Simulation summary

r²SCAN+rVV10 predicts that O vacancy in the vicinity of the a-InGaZnO$_4$/a-SiO$_2$ interface (model no. 2) (1.2 Å into the amorphous InGaZnO4 from interface 1, total charge 0, reaction: the O vacancy + H2 → 2 H on its cations) (remark: one path at one site in one model; the products have a lower arrangement; not checked against measurements) has a formation energy of the final state from the neutral site and gas-phase H$_2$ of 0.39 eV.

RPBE gives regular Si-O bond near the a-HfO$_2$/a-SiO$_2$ interface (1.3 Å into the amorphous SiO2 from interface 1, total charge 0, reaction: Si-O + H2 → Si-H + H-O) (remark: one path at one site in one model; the products have a lower arrangement; not checked against measurements) a formation energy of the final state from the neutral site and gas-phase H$_2$ of 3.15 eV.